First-principles data

At the PBEsol on HSE06 geometries level, Mg at the Ge position (Mg_{Ge}) in α-quartz GeO2 (space group P3121) (defect charge +1, electron spin 3/2, point symmetry ~C2) (remark: a lower, rearranged state exists; the ground state is unsure) shows a spin population summed over all Ge atoms of -0.04 electrons, a spin population summed over all Mg atoms of -0.01 electrons and a spin population summed over all O atoms of 3.05 electrons.
At the PBEsol on HSE06 geometries level, Hg on Si's site in zinc-blende SiGe (space group F-43m) (an ordered alloy, charge 0, spin 1, about C3v symmetry) (remark: the ground state is unsure) shows a spin population summed over all Ge atoms of 1.12 electrons, a spin population summed over all Hg atoms of 0.17 electrons and a spin population summed over all Si atoms of 0.70 electrons.